Computed values

1. zinc-blende BeSe [F-43m]: PBEsol, with the gap widened to HSE06's electronic part of the relative permittivity after widening the bandgap to that of HSE06 5.5, ε_static (E_g widened to the HSE06 value) 7.2
2. chalcopyrite LiInTe₂, carriers: electrons: PBEsol, with the gap widened to HSE06's electronic part of the relative permittivity after widening the bandgap to that of HSE06 6.4, ε_static (E_g widened to the HSE06 value) 9.1
3. Sr₃CaO₄ [Cmmm, #65], carriers: electrons: PBEsol, with the gap widened to HSE06's electronic part of the relative permittivity after widening the bandgap to that of HSE06 3.4, ε_static (E_g widened to the HSE06 value) 23.2
4. CsSmO2 [P63/mmc]: PBEsol, with the gap widened to HSE06's (remark: 4f levels left out) electronic part of the relative permittivity after widening the bandgap to that of HSE06 3.8, ε_static (E_g widened to the HSE06 value) 25.3
5. Cu2GaAlO4 [P-3m1]: PBEsol, with the gap widened to HSE06's electronic part of the relative permittivity after widening the bandgap to that of HSE06 4.9, ε_static (E_g widened to the HSE06 value) 9.0
6. β-InSe: PBEsol, with the gap widened to HSE06's electronic part of the relative permittivity after widening the bandgap to that of HSE06 6.8, ε_static (E_g widened to the HSE06 value) 9.3
7. CuCdAlS₃ [C222₁, #20], carriers: electrons: PBEsol, with the gap widened to HSE06's electronic part of the relative permittivity after widening the bandgap to that of HSE06 5.6, ε_static (E_g widened to the HSE06 value) 8.3
8. arsenopyrite-type OsAsS: PBEsol, with the gap widened to HSE06's electronic part of the relative permittivity after widening the bandgap to that of HSE06 14.9, ε_static (E_g widened to the HSE06 value) 22.2
9. Ag₂ZnSiTe₄ [I-4, #82], carriers: electrons: PBEsol, with the gap widened to HSE06's electronic part of the relative permittivity after widening the bandgap to that of HSE06 8.9, ε_static (E_g widened to the HSE06 value) 10.8
10. CdAlAsSe [R3m, #160], carriers: electrons: PBEsol, with the gap widened to HSE06's electronic part of the relative permittivity after widening the bandgap to that of HSE06 7.2, ε_static (E_g widened to the HSE06 value) 9.8
11. Li₂MgO₂ [P-3m1, #164]: PBEsol, with the gap widened to HSE06's electronic part of the relative permittivity after widening the bandgap to that of HSE06 2.8, ε_static (E_g widened to the HSE06 value) 8.8
12. ErAl3(BO3)4 [R32]: PBEsol, with the gap widened to HSE06's (remark: 4f levels left out) electronic part of the relative permittivity after widening the bandgap to that of HSE06 3.0, ε_static (E_g widened to the HSE06 value) 10.4
13. Cu₂Al₂TeSe₃ [C2, #5]: PBEsol, with the gap widened to HSE06's electronic part of the relative permittivity after widening the bandgap to that of HSE06 7.0, ε_static (E_g widened to the HSE06 value) 8.9
14. chalcopyrite ZnSiP2 [I-42d]: PBEsol, with the gap widened to HSE06's electronic part of the relative permittivity after widening the bandgap to that of HSE06 9.4, ε_static (E_g widened to the HSE06 value) 11.1
15. CdGaAsS [R3m, #160]: PBEsol, with the gap widened to HSE06's electronic part of the relative permittivity after widening the bandgap to that of HSE06 9.0, ε_static (E_g widened to the HSE06 value) 12.3
16. Cs3Ag3P2 [R-3m]: PBEsol, with the gap widened to HSE06's electronic part of the relative permittivity after widening the bandgap to that of HSE06 6.3, ε_static (E_g widened to the HSE06 value) 12.4